Computed values

| Compound | Space group | System | Method | Density of states within about 0.2 eV of the Fermi level [states/eV per atom] |
|---|---|---|---|---|
| Pt2GeSi | Pmn21 | (100) surface, 7.2 Å film | PBE | 0.407 |